First-principles data

Formula & Symmetry & System & lab value & Functional & Remark & Result \\
\hline
TaTe2Br2 & No. 12 & - & - & OFR2 & doubtful: it includes the strain energy of another functional's geometry & formation enthalpy -0.66 eV atom⁻¹ \\
ilmenite-type magnesium metastannate & - & - & MgSnO3 (phase not stated): optical gap 3.38 eV (film, direct allowed, spray-deposited from 1:1 Mg:Sn solution, annealed at 500 C, Tauc plot) & HSE06 hybrid DFT & - & theoretical energy band gap 4.57 eV \\
Ni3Co4Fe & No. 160 & (11-20)-oriented surface, 3.7 Å thick & - & DFT (PBEsol) & - & surface formation energy 2.80 J/m^2 \\
CoIrGe4 & No. 123 & (101)-oriented surface, 13.3 Å thick & - & HSE06 hybrid DFT & - & theoretical energy band gap 0.00 eV \\